{"compound": "trigonal Mg3Y3RhPd2", "space_group": "P31m", "system": "neutral Pd monovacancy, 27-atom simulation cell, with respect to the elemental phases", "method": "r2SCAN+rVV10", "energy of formation [eV]": 2.37}
{"compound": "trigonal Sn2SiGeTe6", "space_group": "P31m", "method": "DFT-LDA", "calculated VBM–CBM gap [eV]": 0.00}
{"compound": "cubic MnFeNiGa", "space_group": "F-43m", "system": "substitutional Cd impurity at the Ga site, 1 out of 8", "method": "r2SCAN+rVV10", "remark": "doubtful: the cell isn't fully relaxed", "electronic DOS in a window of about ±0.4 eV centered on the Fermi energy [states/eV per atom]": 0.742, "near-EF spin polarization [%]": -25.16, "net spin magnetisation per cell [μB]": 44.68, "largest local magnetic moment (spin contribution) [μB]": 3.435}
{"compound": "tetragonal CrMnAl", "space_group": "I4mm", "method": "DFT (PBEsol)", "elastic-constant Debye temperature TD [K]": 684.7}
{"compound": "BaPdGa6", "space_group": "P4/mmm", "system": "neutral Pd-on-Ga antisite (next to 3 Ga and 2 Pd), 32-atom cell", "method": "SOGGA11", "electronic DOS in a window of about ±0.4 eV centered on the Fermi energy [states/eV per atom]": 0.366}
{"compound": "tetragonal KScTe4", "space_group": "P4/nbm", "method": "DFT (PBEsol)", "average volume per atom [Å^3/atom]": 31.1}
{"compound": "monoclinic RuCu5", "space_group": "C2/m", "system": "(100) surface plane, film thickness 7.7 Å", "method": "r2SCAN meta-GGA", "electronic DOS in a window of about ±0.2 eV centered on the Fermi energy [states/eV per atom]": 0.523}
{"compound": "orthorhombic NaLiPo2Se2S2", "space_group": "F222", "method": "r2SCAN meta-GGA", "average volume per atom [Å^3/atom]": 24.7}
{"compound": "monoclinic SnPt11Al4", "space_group": "Pm", "system": "long dopant–dopant distance", "method": "r2SCAN meta-GGA", "shortest Sn···Sn pair distance d_min [Å]": 4.932}
{"compound": "rhombohedral TiVSnS6", "space_group": "R3", "system": "2D sheet, 2-layer slab", "method": "r2SCAN+rVV10", "calculated VBM–CBM gap [eV]": 0.00}
{"compound": "trigonal Ba2SrBr6", "space_group": "P31m", "system": "neutral native Sr interstitial, 27-atom simulation cell, with respect to the elemental phases", "method": "vdW-DF-cx", "remark": "doubtful", "energy of formation [eV]": 2.29}
{"compound": "tetragonal IrSn4", "space_group": "P4/nbm", "system": "(100) surface plane, film thickness 12.7 Å", "method": "DFT-LDA", "remark": "doubtful", "electronic DOS in a window of about ±0.2 eV centered on the Fermi energy [states/eV per atom]": 0.558}
{"compound": "tetragonal La2Cu4Ge3As", "space_group": "P4mm", "system": "substitutional Bi impurity at the Ge site (site 1 of 3), 1 out of 9", "method": "DFT (PBEsol)", "substitution energy E_sub [eV]": 1.07}
{"compound": "Y3AlO6", "space_group": "R-3", "system": "neutral Li interstitial, 40-atom cell, from the pure elements", "method": "DFT (PBEsol)", "energy of formation [eV]": 1.80}
{"compound": "monoclinic Te2SeSO8", "space_group": "Cm", "method": "MS2", "average electron effective mass [mₑ]": 0.62}
{"compound": "tetragonal PtPd4Cu4", "space_group": "I4/mmm", "system": "(100) surface plane, film thickness 8.0 Å", "method": "DFT-LDA", "electronic DOS in a window of about ±0.2 eV centered on the Fermi energy [states/eV per atom]": 1.133}
{"compound": "Pd14ZnAs", "space_group": "Amm2", "method": "DFT (PBEsol)", "electronic DOS in a window of about ±0.4 eV centered on the Fermi energy [states/eV per atom]": 1.175}
{"compound": "tetragonal MgTaPd6", "space_group": "P4/mmm", "method": "HSE06 hybrid DFT", "electronic DOS in a window of about ±0.4 eV centered on the Fermi energy [states/eV per atom]": 0.278}
{"compound": "orthorhombic BaCo2S3", "space_group": "Cmcm", "system": "substitutional Br impurity at the S site (4-fold site), 1 out of 12", "method": "HSE06 hybrid DFT", "remark": "doubtful: it includes the strain energy of another functional's geometry", "substitution energy E_sub [eV]": -0.97}
{"compound": "trigonal In2GaSb3", "space_group": "P3m1", "system": "neutral In antisite on the Sb site (site 4 of 6), 36-atom supercell", "method": "r2SCAN meta-GGA", "average outward breathing displacement of the defect's nearest neighbours [Å]": -0.028, "greatest distance moved by any host atom [Å]": 0.077}
{"compound": "monoclinic Li2PbGeS3Se", "space_group": "Cm", "system": "(010) surface plane, film thickness 13.8 Å", "method": "HSE03", "calculated lowest direct band-gap energy E_dir [eV]": 2.749}
{"compound": "γ-Ni2SiO4", "system": "substitutional Au impurity at the Ni site, 1 out of 16", "method": "PBEsol+SOC", "net spin magnetisation per cell [μB]": 29.02, "largest local magnetic moment (spin contribution) [μB]": 1.553, "max. abs. orbital moment on a single atom [μB]": 0.326}
{"compound": "orthorhombic Au6Mg5Cu3", "space_group": "Amm2", "method": "r2SCAN meta-GGA", "electronic DOS in a window of about ±0.4 eV centered on the Fermi energy [states/eV per atom]": 0.281}
{"compound": "Ni3AuBi8", "space_group": "R-3", "method": "DFT (PBEsol)", "remark": "without LO-TO splitting", "top zone-centre optical mode [cm-1]": 201}